Simulation summary

1. monoclinic hafnia, Lu$_\text{Hf}$-Sn$_\text{Hf}$ associate, charge 0, spin 1/2, about C1 symmetry, nucleus: Lu with 7 O at 2.13 to 2.39 Å, part of the defect, 4.5 Å from the atom with the most spin: DFT-HSE06 integrated spin magnetization in the atom's Voronoi volume 0.010 electrons, s-orbital spin population in the atom's PAW sphere 0.001 electrons, PAW-sphere p spin population of the atom 0.004 electrons, N$_d$↑ − N$_d$↓ in the atom's PAW sphere 0.004 electrons, N$_f$↑ − N$_f$↓ in the atom's PAW sphere 0.003 electrons
2. Ge (germanium), Bi$_\text{Ge}$-v$_\text{Ge}$ associate, at the measured lattice, charge 0, spin 1/2, about Cs symmetry, nucleus: Ge with 4 Ge at 2.45 to 2.48 Å, 4.2 Å from the atom with the most spin, mean of 2 alike: r2SCAN on HSE06 geometries (remark: probably depends on the cell's size; sensitive to the k-mesh) integrated spin magnetization in the atom's Voronoi volume 0.021 electrons
3. 4H-silicon carbide [P6$_3$mc], C antisite on the Si site adjacent to a vanadium-on-Si substitution, 4H polytype, charge 0, spin 1/2, on the quasi-cubic site of Si and the quasi-cubic site of Si, about C1 symmetry, nucleus: Si with 4 C at 1.87 to 1.89 Å, 3.06 Å from the atom with the most spin: PBEsol on HSE06 geometries integrated spin magnetization in the atom's Voronoi volume 0.012 electrons
4. m-zirconium dioxide, C$_\text{O}$-Y$_\text{Zr}$ associate, charge +2, spin 1/2, on the O site with 3 Zr at a mean 2.09 Å, about C1 symmetry, nucleus: Zr with 6 O at 2.04 to 2.32 Å and 1 C at 2.54 Å, 2.54 Å from the atom with the most spin: PBEsol on HSE06 geometries integrated spin magnetization in the atom's Voronoi volume 0.067 electrons
5. diamond cubic Si [Fd-3m], Te on Si's site next to interstitial O, charge +1, spin 1/2, about Cs symmetry, nucleus: Si with 4 Si at 2.35 to 2.36 Å, 5.75 Å from the atom with the most spin, mean of 2 alike, the lower in isotropic coupling's size of 2 such: DD-PBE0 on HSE06 geometries (remark: probably depends on the cell's size) integrated spin magnetization in the atom's Voronoi volume 0.008 electrons
6. HfZrO$_4$ (HZO) [Pc], W$_\text{Hf}$-v$_\text{O}$ associate, polar orthorhombic phase, Hf and Zr in alternate (001) planes, charge +3, spin 1/2, on the O site with 2 Hf and 2 Zr at a mean 2.19 Å, about C1 symmetry, nucleus: O with 1 W at 1.98 Å and 2 Zr at 2.08 to 2.21 Å, 1.98 Å from the atom with the most spin: r2SCAN on HSE06 geometries integrated spin magnetization in the atom's Voronoi volume 0.061 electrons
7. GaN (gallium(III) nitride), F$_\text{N}$-Mn$_\text{Ga}$ associate, charge +2, spin 2, about Cs symmetry, nucleus: Mn with 3 N at 1.90 to 1.92 Å and 1 F at 2.29 Å, part of the defect and with the most spin: PBEsol on HSE06 geometries integrated spin magnetization in the atom's Voronoi volume 3.603 electrons
8. zinc-blende GaAs [F-43m], Ga on As's site next to N on As's site, charge -1, spin 1/2, about C1 symmetry, nucleus: Ga with 1 N at 2.07 Å, 1 Ga at 2.43 Å and 2 As at 2.56 to 2.59 Å, 2.43 Å from the atom with the most spin: DFT-HSE06 integrated spin magnetization in the atom's Voronoi volume 0.031 electrons, s-orbital spin population in the atom's PAW sphere 0.005 electrons, PAW-sphere p spin population of the atom 0.021 electrons, N$_d$↑ − N$_d$↓ in the atom's PAW sphere 0.004 electrons
9. zinc-blende SiGe, W$_\text{i}$ defect, an ordered alloy, charge +1, spin 1/2, about C3v symmetry, nucleus: W with 4 Si at 2.44 to 2.52 Å and 6 Ge at 2.79 to 2.87 Å, part of the defect and with the most spin: PBEsol on HSE06 geometries (remark: sensitive to the k-mesh) integrated spin magnetization in the atom's Voronoi volume 0.128 electrons
10. InP (indium(III) phosphide), H$_\text{i}$ defect, charge 0, spin 1/2, about C3v symmetry, nucleus: P with 4 In at 2.55 to 2.56 Å, 6.49 Å from the atom with the most spin, mean of 3 alike: DFT-HSE06 (remark: this charge is never the stable one) integrated spin magnetization in the atom's Voronoi volume 0.016 electrons, s-orbital spin population in the atom's PAW sphere 0.002 electrons, PAW-sphere p spin population of the atom 0.007 electrons
11. beta-silicon nitride, Hf$_\text{Si}$-Hf$_\text{Si}$ associate, charge -1, spin 1/2, about C1 symmetry, nucleus: Si with 4 N at 1.66 to 1.74 Å, 3.06 Å from the atom with the most spin: DFT-HSE06 integrated spin magnetization in the atom's Voronoi volume 0.010 electrons, s-orbital spin population in the atom's PAW sphere 0.005 electrons, PAW-sphere p spin population of the atom 0.006 electrons, N$_d$↑ − N$_d$↓ in the atom's PAW sphere 0.001 electrons
12. rutile titania, Ru$_\text{Ti}$ defect, charge +2, spin 1, about C2 symmetry, nucleus: Ru with 6 O at 1.80 to 2.07 Å, part of the defect and with the most spin: DFT-HSE06 integrated spin magnetization in the atom's Voronoi volume 1.385 electrons, s-orbital spin population in the atom's PAW sphere 0.005 electrons, PAW-sphere p spin population of the atom 0.003 electrons, N$_d$↑ − N$_d$↓ in the atom's PAW sphere 1.377 electrons, N$_f$↑ − N$_f$↓ in the atom's PAW sphere 0.001 electrons
13. AlN (aluminum nitride), Be$_\text{Al}$-Sc$_\text{Al}$ associate, charge +1, spin 1, about C1 symmetry, nucleus: Sc with 4 N at 2.02 to 2.14 Å, part of the defect, 3.77 Å from the atom with the most spin: DFT-HSE06 integrated spin magnetization in the atom's Voronoi volume 0.063 electrons, s-orbital spin population in the atom's PAW sphere 0.005 electrons, PAW-sphere p spin population of the atom 0.024 electrons, N$_d$↑ − N$_d$↓ in the atom's PAW sphere 0.058 electrons
14. GaP (gallium(III) phosphide), Ge$_\text{P}$ defect, charge 0, spin 1/2, about C1 symmetry, nucleus: P with 4 Ga at 2.36 to 2.39 Å, 3.8 Å from the atom with the most spin: PBEsol on HSE06 geometries (remark: sensitive to the k-mesh) integrated spin magnetization in the atom's Voronoi volume 0.047 electrons
15. cubic Y2O3 [Ia-3], Si on Y's site next to a vacancy of Y, charge -1, spin 1/2, on the Y site with 6 O at a mean 2.28 Å and the Y site with 6 O at a mean 2.28 Å, about C1 symmetry, nucleus: Y with 6 O at 2.24 to 2.33 Å, 4.96 Å from the atom with the most spin: PBEsol on HSE06 geometries (remark: this charge is never the stable one) integrated spin magnetization in the atom's Voronoi volume 0.003 electrons
16. alpha-aluminum oxide, Os$_\text{Al}$ defect, charge +2, spin 3/2, about C3 symmetry, nucleus: Al with 6 O at 1.84 to 1.98 Å, 3.52 Å from the atom with the most spin, mean of 3 alike: PBEsol on HSE06 geometries integrated spin magnetization in the atom's Voronoi volume 0.004 electrons
17. MgO [Fm-3m], B on Mg's site next to Ti on Mg's site, charge +1, spin 1, about C1 symmetry, nucleus: Ti with 6 O at 2.08 to 2.25 Å, part of the defect and with the most spin: PBEsol on HSE06 geometries integrated spin magnetization in the atom's Voronoi volume 1.522 electrons
18. ZrSiO$_4$ (zirconium orthosilicate) [I4$_1$/amd], F$_\text{O}$-La$_\text{Zr}$ associate, charge +1, spin 1/2, about C1 symmetry, nucleus: Si with 4 O at 1.61 to 1.66 Å, 2.87 Å from the atom with the most spin: r2SCAN on HSE06 geometries (remark: the defect's images may have set the spin's place) integrated spin magnetization in the atom's Voronoi volume -0.004 electrons
19. hexagonal La2O3 [P-3m1], Mn on La's site, charge 0, spin 2, about C1 symmetry, nucleus: Mn with 4 O at 1.89 to 1.93 Å, part of the defect and with the most spin: DFT-HSE06 integrated spin magnetization in the atom's Voronoi volume 3.829 electrons, s-orbital spin population in the atom's PAW sphere 0.050 electrons, PAW-sphere p spin population of the atom 0.033 electrons, N$_d$↑ − N$_d$↓ in the atom's PAW sphere 3.650 electrons
20. β-gallium(III) oxide [C2/m], Te$_\text{O}$ defect, charge +1, spin 1/2, on the O site with 3 Ga at a mean 1.91 Å, about Cs symmetry, nucleus: Te with 4 Ga at 2.51 to 3.11 Å and 2 O at 2.74 Å, part of the defect and with the most spin: r2SCAN on HSE06 geometries (remark: this charge is never the stable one) integrated spin magnetization in the atom's Voronoi volume 0.534 electrons